Calculated properties

Compound, Space group, Case, Method, Result
Ni3Sb, "Pm-3n, #223", "point defect Bi_Sb, 1-in-8 replacement", PBEsol, substitution energy E_sub 1.1 eV
Cu4Hg2Ge2Te7S, "P1, #1", -, PET-OMAD-S+D3(BJ) (machine-learned potential), B0 59 GPa
FeCo3B4, Pm, "neutral Fe vacancy, 32-atom cell", r2SCAN, average outward displacement of the defect's nearest neighbors -0.027 Å; max. displacement of host atoms 0.089 Å
gamma-Nb5Si3, -, "point defect Rh_Nb (8-fold site), 1-in-20 replacement", r2SCAN, average DOS within approximately ±0.4 eV of the Fermi level 0.680 states/eV per atom